Calculated properties

We ran ωB97X-D3(BJ) on gaseous Ti(NEt2)2 (name: bis(diethylamido)titanium) and found that its Hirshfeld charge on Ti is 0.31 e, its Hirshfeld charge on each diethylamido ligand is -0.15 e, its Hirshfeld ρ_s(Ti) is 1.83 and its Hirshfeld spin population on each diethylamido ligand is 0.08. We ran LAK on r²SCAN geometries on an O atom (bonded to 2 Ga and 1 Zn; 3.46 Å from the defect) at interstitial H (charge +1; as a hydroxyl; nearest metals Zn at 2.4 Å, Zn at 2.6 Å, Zn at 2.6 Å, Zn at 3.0 Å and Ga at 3.0 Å) in amorphous Ga-Zn-O with Ga:Zn = 1:5 (remark: such values missed their lab check; a learned potential made the glass) and found that its C_Q(¹⁷O) is 4.87 MHz. When polar orthorhombic (Pca21) HfO2 with La on 12.5% of the cation sites and F on 6.25% of the anion sites (stress-free, one quasi-random Hf28La4O60F4 cell, uniform polarization reversal through the tetragonal structure) is calculated with r²SCAN+rVV10 (remark: the tetragonal structure is distorted), the average relative displacement of anions and cations on polarization reversal is 0.520 Å and the effective charge per anion over the polarization reversal path is -1.82 e. We ran ωB97M-V/SMD//B3LYP-D4 on Si–C bond cleavage by aqueous HF2⁻ in the low-k organosilicate cluster model Si(CH3)3-CH3 (3 further explicit waters, etchant at 1 mol/L, direct path with no adduct) (remark: this method missed its lab check; B3LYP-D4 and ωB97M-V disagree, so the saddle may be misplaced) and found that its contribution of the gas-phase electronic energy to Δ‡G at T = 25 °C is 87.6 kJ/mol, its continuum solvation contribution to the Gibbs energy of activation at 25 °C is 32.6 kJ/mol, its contribution of the zero-point energy change to the free energy of activation at 25 °C is 1.1 kJ/mol, its thermal enthalpy contribution to ΔG‡ at 25 °C is 2.7 kJ/mol and its entropy correction (-TΔS) to the Gibbs activation energy at 25 °C is 47.2 kJ/mol. When the reaction O-[C5H15N2Si]* + MoO2Cl2 → O-MoOCl2(O[C5H15N2Si])* at a full inhibitor layer of tris(dimethylamino)(methyl)silane (bound by SiMe(NMe2)3 + H* → SiC5H15N2* + C2H7N; 1.4 per nm²), less one molecule per cell, on amorphous SiO2 with 4.1 OH per nm² (1.45 nm² cell) is calculated with HSE06-D3(BJ)//r²SCAN+rVV10 (remark: not checked against measurements; one patch of a glass that a learned potential made; the slab has a lower form), the ΔE‡ relative to the separated reactants is 1.46 eV, the reaction barrier from the adsorbed state is 2.43 eV and the energy change of reaction from isolated reactants to adsorbed products is -0.15 eV. We ran LDA on vacancy-compensated Mn-doped Pca2₁ Hf0.5Zr0.5O2, Mn on 3.12% of cation sites and vacancies on 1.56% of O sites (stress-free, one quasi-random Zr16Hf15MnO63 cell, uniform polarization reversal with the polar and spacer layers swapping roles) (remark: not checked against measurements) and found that its reaction energy of polarization switching, E_final − E_initial, without dopant rearrangement is 18.4 meV per formula unit and its ferroelectric polarization P_s along c, half of the total reversal 2P_s is 53.6 μC/cm2. When Hf(NEtMe)4 adsorbed on Si0.5Ge0.5(100)-(2×1), with one H on each dimer atom (coverage 0.41 per nm², intact) is calculated with ωB97M-V//r²SCAN+rVV10 (remark: not checked against measurements; one random arrangement of the alloy), the ΔE_ads (negative means binding) is -0.93 eV. We ran rev-vdW-DF2 on Cu(hfac)2 adsorbed on Al-terminated θ-CuAl2(001) precovered with 3.8 CH3 per nm² (1.83 nm² cell, hfac: hexafluoroacetylacetonate) (remark: the surface itself rearranges; it may split as it lands; the search may have missed a lower arrangement of the layer) and found that its q_Bader(ads) is -4.81 e, its change in work function due to adsorption is 0.42 eV and its highest harmonic wavenumber of the adsorbate is 3114 cm-1.